Crystal  Space group  Functional  Result
In2Sc2Au3AgO8  #12  DFT (r2SCAN)  atomic volume 14.3 Å3/atom
BeCdTe2  #9  HSE06 with spin-orbit coupling where it matters, averaged at 300 K, over all directions  average hole effective mass (HSE06) 0.49 m0